Compound & Case & Method & Remark & Result \\
\hline
a-InGaZnO (In:Ga:Zn = 2:1:1) & Ga atom (bonded to 4 O at 1.84 to 1.89 Å), pristine structure from quench run 6 & LAK on r2SCAN geometries & such values missed their lab check; a learned potential made the glass & quadrupole coupling C_Q of ⁷¹Ga -12.0 MHz \\
melt-quenched amorphous InGaZnO$_{4}$ (quench rate 270 K/ps) & Ga atom (with a share of the trapped electrons; neighbours O at 1.86, 1.93 and 1.97 Å; nearest metal In at 2.60 Å; 2.41 Å from the defect) at an O vacancy holding one H (charge -1; as H on metal; the missing O was bonded to 1 In, 1 Ga and 2 Zn; nearest metals Ga at 1.9 Å, Zn at 2.1 Å, In at 2.3 Å, Ga at 2.4 Å and Zn at 2.5 Å) & LAK on r2SCAN geometries & such values missed their lab check; a learned potential made the glass; metals trap two of the electrons, and in HSE06 such forms are almost never as stable as charge +1 & quadrupole coupling C_Q of ⁷¹Ga -20.5 MHz; field-gradient asymmetry η 0.60 \\
amorphous indium gallium oxide with an atomic In:Ga ratio of 1:1 & Ga atom (bonded to 4 O; 3.34 Å from the defect) at interstitial H (charge -1; as a hydroxyl; nearest metals Ga at 2.6 Å, In at 2.6 Å, In at 2.6 Å, In at 2.7 Å and In at 3.2 Å) & r2SCAN meta-GGA & such values missed their lab check; a learned potential made the glass; it may ionize in a larger cell; metals trap two of the electrons, and in HSE06 such forms are almost never as stable as charge +1 & quadrupole coupling C_Q of ⁷¹Ga -20.6 MHz; field-gradient asymmetry η 0.49 \\
amorphous In-Ga-Zn oxide (In:Ga:Zn = 1:3:2) & Ga atom (neighbours O at 1.86, 1.89, 1.95 and 2.11 Å; H at 1.70 Å; nearest metal Zn at 2.87 Å; 1.7 Å from the defect) at an O vacancy holding one H (charge -1; as H on metal; the missing O was bonded to 3 Ga and 1 Zn; nearest metals Ga at 2.0 Å, Ga at 2.2 Å, Ga at 2.4 Å, Zn at 2.4 Å and Ga at 3.0 Å) & LAK on r2SCAN geometries & such values missed their lab check; a learned potential made the glass; it may ionize in a larger cell; metals trap two of the electrons, and in HSE06 such forms are almost never as stable as charge +1; includes a lasting rearrangement of the glass & quadrupole coupling C_Q of ⁷¹Ga 9.1 MHz; field-gradient asymmetry η 0.34 \\
amorphous In-Ga-Zn oxide (In:Ga:Zn = 2:2:1) & Ga atom (bonded to 4 O at 1.87 to 1.90 Å), defect-free, quenched sample 2 & HSE06 on r2SCAN geometries & such values missed their lab check; a learned potential made the glass & quadrupole coupling C_Q of ⁷¹Ga -17.2 MHz \\
amorphous Ga2O3 & Ga atom (bonded to 4 O; 3.66 Å from the defect) at interstitial H (charge -1; as a hydroxyl; nearest metals Ga at 2.4 Å, Ga at 2.7 Å, Ga at 3.6 Å, Ga at 3.7 Å and Ga at 3.7 Å) & HSE06 on r2SCAN geometries & such values missed their lab check; a learned potential made the glass; metals trap two of the electrons, and in HSE06 such forms are almost never as stable as charge +1 & quadrupole coupling C_Q of ⁷¹Ga -24.0 MHz \\
amorphous gallium zinc oxide with an atomic Ga:Zn ratio of 5:1 & Ga atom (bonded to 4 O; 3.81 Å from the defect) at interstitial H (charge -1; as H on metal; nearest metals Zn at 1.7 Å, Ga at 1.7 Å, Zn at 3.1 Å, Ga at 3.2 Å and Zn at 3.2 Å) & LAK on r2SCAN geometries & such values missed their lab check; a learned potential made the glass; usually not the lowest form at this charge; includes a lasting rearrangement of the glass & quadrupole coupling C_Q of ⁷¹Ga 27.4 MHz \\
a-InGaZnO (In:Ga:Zn = 1:3:6) & Ga atom (bonded to 4 O; to 5 O without the defect; 2.86 Å from the defect) at an O vacancy (charge +2; the missing O was bonded to 1 Ga and 3 Zn; nearest metals Zn at 2.1 Å, Zn at 2.4 Å, Ga at 2.5 Å, Ga at 2.9 Å and Zn at 3.2 Å) & HSE06 on r2SCAN geometries & such values missed their lab check; a learned potential made the glass; the structure isn't a minimum in HSE06; includes a lasting rearrangement of the glass & quadrupole coupling C_Q of ⁷¹Ga -22.0 MHz \\
amorphous In-Ga-Zn oxide (In:Ga:Zn = 4:1:1) & Ga atom (bonded to 5 O; 3.44 Å from the defect) at interstitial H (charge +1; as a hydroxyl; nearest metals In at 2.7 Å, In at 2.8 Å, In at 2.9 Å, In at 3.0 Å and In at 3.1 Å) & r2SCAN meta-GGA & such values missed their lab check; a learned potential made the glass; includes a lasting rearrangement of the glass & quadrupole coupling C_Q of ⁷¹Ga 15.2 MHz; field-gradient asymmetry η 0.30 \\
amorphous Ga-Zn oxide (Ga:Zn = 1:2) & Ga atom (bonded to 4 O; 3.10 Å from the defect) at interstitial H (charge -1; as a hydroxyl; nearest metals Ga at 2.4 Å, Zn at 2.5 Å, Zn at 2.5 Å, Zn at 2.6 Å and Zn at 3.0 Å) & HSE06 on r2SCAN geometries & such values missed their lab check; a learned potential made the glass; it may ionize in a larger cell; metals trap two of the electrons, and in HSE06 such forms are almost never as stable as charge +1 & quadrupole coupling C_Q of ⁷¹Ga 21.3 MHz \\
a-InGaZnO (In:Ga:Zn = 5:1:3) & Ga atom (bonded to 4 O at 1.84 to 1.85 Å), pristine structure from quench run 1 & HSE06 on r2SCAN geometries & such values missed their lab check; a learned potential made the glass & quadrupole coupling C_Q of ⁷¹Ga 18.1 MHz \\
a-InGaZnO (In:Ga:Zn = 1:2:1) & Ga atom (bonded to 4 O; 3.20 Å from the defect) at interstitial H (charge +1; as a hydroxyl; nearest metals In at 2.7 Å, Ga at 2.9 Å, In at 2.9 Å, Ga at 3.2 Å and Ga at 3.3 Å) & HSE06 on r2SCAN geometries & such values missed their lab check; a learned potential made the glass; includes a lasting rearrangement of the glass & quadrupole coupling C_Q of ⁷¹Ga 15.6 MHz \\